* tetragonal MgZr3 (I4/mmm, No. 139), ε_biax = +1.5% in the (001) plane, all other strains zero: DFT-PBEsol (remark: doubtful) mean Fermi velocity 2.473 10⁵ m/s
* hexagonal GeNi2Sb (P-6m2, No. 187): WC mean Fermi velocity 6.145 10⁵ m/s
* rhombohedral BaCuGe2 (R-3m, No. 166): WC mean Fermi velocity 6.460 10⁵ m/s
* cubic SnTi3 (Pm-3m, No. 221): vdW-DF-cx (remark: doubtful) mean Fermi velocity 1.898 10⁵ m/s
* tetragonal MoNb2Zn (P4/mmm, No. 123): DFT-r2SCAN (remark: doubtful) mean Fermi velocity 4.096 10⁵ m/s
* tetragonal In2TiZn (P4/mmm, No. 123): DFT-PBEsol (remark: doubtful) mean Fermi velocity 5.822 10⁵ m/s
* CaSn2Bi (P4/mmm): DFT-HSE06 (remark: doubtful) mean Fermi velocity 7.024 10⁵ m/s
* tetragonal IrSi (iridium monosilicide) (P4/nmm, No. 129): DFT-PBEsol (remark: doubtful) mean Fermi velocity 4.386 10⁵ m/s
* Nb3Rh (Fm-3m): DFT (LDA) (remark: doubtful) mean Fermi velocity 3.556 10⁵ m/s
* tetragonal GaMgZr2 (P4/mmm, No. 123): DFT (LDA) (remark: doubtful) mean Fermi velocity 3.490 10⁵ m/s
* tetragonal CdGaZn2 (P4/mmm, No. 123): vdW-DF3-opt1 (remark: doubtful) mean Fermi velocity 12.54 10⁵ m/s
* cubic La3Sn (Pm-3m, No. 221): DFT-PBEsol (remark: doubtful) mean Fermi velocity 3.209 10⁵ m/s
* L12 GeNi3, biaxial ε_∥ = -1.5%, (111) plane: LDA+SOC mean Fermi velocity 1.452 10⁵ m/s
* BaSrPdZn (R3m): DFT-HSE06 (remark: doubtful) mean Fermi velocity 4.049 10⁵ m/s
* cubic PtTi2W (Fm-3m, No. 225), lattice fixed to that of Ti2WCu: DFT-HSE06 (remark: doubtful) mean Fermi velocity 4.572 10⁵ m/s
* tetragonal Ba2CuLi (P4/mmm, No. 123): r2SCAN+D3(BJ) (remark: doubtful) mean Fermi velocity 3.547 10⁵ m/s
* CsCl-type MnPd, strained +3.6% in shear between [110] and [001]: DFT-PBEsol (remark: not the ground state; doubtful) mean Fermi velocity 4.896 10⁵ m/s
* rhombohedral AuCuSr2 (R3m, No. 160): DFT-HSE06 (remark: doubtful) mean Fermi velocity 5.534 10⁵ m/s
* Ti2CS (R3m), on the lattice of Hf2CS: DFT-PBEsol mean Fermi velocity 2.774 10⁵ m/s, Drude plasma energy (mean over directions) 1.562 eV, Drude plasma energy (in the basal plane) 1.723 eV, Drude plasma energy (along c) 1.175 eV, resistivity times mean free path, ρλ (mean over directions) 57.97 10⁻¹⁶ Ω m², resistivity times mean free path, ρλ (in the basal plane) 48.24 10⁻¹⁶ Ω m²
* β-ZrSi (Cmcm), +3% biaxial strain in the (010) plane: HISS (remark: doubtful) mean Fermi velocity 4.635 10⁵ m/s
* tetragonal MgRh2W (P4/mmm, No. 123), biaxial ε_∥ = +3%, (100) plane: TASK (remark: doubtful) mean Fermi velocity 5.362 10⁵ m/s
* orthorhombic AuCuIn2 (Amm2, No. 38): DFT-r2SCAN (remark: doubtful) mean Fermi velocity 10.69 10⁵ m/s
* tetragonal Pt3Ru (P4/mmm, No. 123): DFT (LDA) (remark: doubtful) mean Fermi velocity 3.536 10⁵ m/s
* MoPt2 (I4/mmm), on the lattice of TaPt2: rev-vdW-DF2 mean Fermi velocity 2.152 10⁵ m/s
* orthorhombic AuInNiPd (Pmmm, No. 47), biaxial ε_∥ = -3%, (001) plane: DFT-r2SCAN (remark: doubtful) mean Fermi velocity 4.537 10⁵ m/s
* cubic Pt3Rh (Pm-3m, No. 221), at 2 GPa: HSE12s+SOC (remark: doubtful) mean Fermi velocity 3.125 10⁵ m/s
* cubic Hf3Si (Pm-3m, No. 221): DFT-r2SCAN mean Fermi velocity 3.843 10⁵ m/s, Drude plasma energy (mean over directions) 4.303 eV, resistivity times mean free path, ρλ (mean over directions) 13.28 10⁻¹⁶ Ω m²
* Sc2VZn (P4/mmm), on the lattice of Sc2NbZn: optB86b-vdW (remark: doubtful) mean Fermi velocity 2.169 10⁵ m/s
* rhombohedral BaLa2Ru (R3m, No. 160): DFT-PBEsol (remark: doubtful) mean Fermi velocity 2.538 10⁵ m/s
* rhombohedral GaRhSr2 (R3m, No. 160): WC+SOC (remark: doubtful) mean Fermi velocity 3.865 10⁵ m/s
* tetragonal InRu2Sn (P4/mmm, No. 123): DFT-PBEsol (remark: doubtful) mean Fermi velocity 4.725 10⁵ m/s
* tetragonal Fe2TiZr (P4/mmm, No. 123): DFT-r2SCAN (remark: doubtful) mean Fermi velocity 3.446 10⁵ m/s